Simulation summary

PBEsol on HSE06 geometries run on wurtzite GaN, Mn-Mg pair (MnGa–MgGa), charge +1, spin 1, about Cs symmetry, nucleus: Ga with 4 N at 1.93 to 2.02 Å, 3.2 Å from the atom with the most spin, mean of 2 alike (remark: the isotropic part lacks core polarization) finished: A_iso(⁶⁹Ga) = 25.2 MHz, ⁶⁹Ga anisotropic hyperfine parameter b (A∥ = a + 2b) = 2.84 MHz